Computed values

Calculations on an In atom (neighbours O at 2.00, 2.01, 2.03 and 2.09 Å; nearest metal Zn at 3.04 Å; 1.96 Å from the defect) at an O vacancy (charge +2; the missing O was bonded to 2 In and 1 Zn; nearest metals In at 2.0 Å, In at 2.1 Å, Zn at 2.8 Å, Zn at 3.5 Å and Ga at 3.6 Å) in amorphous InGaZnO4 with HSE06 on r2SCAN geometries (remark: such values missed their lab check, which had only other elements; a learned potential made the glass; includes a lasting rearrangement of the glass) yield a nuclear quadrupole interaction constant C_Q(¹¹⁵In) of -345 MHz and an EFG asymmetry parameter η of 0.33.